DFT results

formula  case  theory  remark  result
non-crystalline SiO₂ with 4.1 surface OH groups per square nanometer  reaction O-H* + Ru(tmm)(CO)3 → O-Ru(CO)3(tmm·H)* (Ru(tmm)(CO)3 = tricarbonyl(trimethylenemethane)ruthenium) at a full inhibitor layer of (dimethylamino)dimethyl(3,3,3-trifluoropropyl)silane (bound by SiMe2(C2H4CF3)(NMe2) + H* → SiC5H10F3* + C2H7N; 2.1 per nm²), less one molecule per cell,, surface cell area 1.45 nm², p = 10 Pa  transition-state theory on r2SCAN+rVV10  not checked against measurements; one patch of a glass that a learned potential made; the slab has a lower form; with estimated vibrations  Arrhenius activation energy of the reaction from the adsorbed state (250 °C) 1.22 eV; log10 of the prefactor of the reaction from the adsorbed state in s⁻¹ (250 °C) 12.2; log10 of the rate constant of the reaction from the adsorbed state in s⁻¹ (250 °C) 0.4; log10 of the reverse rate constant in s⁻¹ (250 °C) 1.1; log10 of the forward rate per site in s⁻¹, ignoring the reverse reaction (250 °C) -7.7
bare Ru(0001) slab  reaction [C4H11O3Si]H* + Hf(NMe2)4 → [C4H11O3Si]Hf(NMe2)3* + HNMe2 (Hf(NMe2)4 = tetrakis(dimethylamido)hafnium) at a full inhibitor layer of butyltrihydroxysilane (bound by Si(nBu)(OH)3 → SiC4H11O3* + ½ H2; 5.1 per nm²), surface cell area 1.57 nm², p = 10 Pa  transition-state theory on rev-vdW-DF2//r2SCAN+rVV10  not checked against measurements; a product has no bond to the surface, and might desorb; an unconfirmed saddle; with estimated vibrations  log10 of the reverse rate constant in s⁻¹ (250 °C) 7.7